orthorhombic tungsten diboride in Pmmn | r2SCAN | imaginary dielectric function ε_2 (interband only) at 3 eV: 16 | imaginary dielectric function ε_2 (interband only) at 5 eV: 13
hexagonal Ti₃Mn₂Ga₃ in P6̄2m | r2SCAN | imaginary dielectric function ε_2 (interband only) at 3 eV: 16 | imaginary dielectric function ε_2 (interband only) at 5 eV: 9.7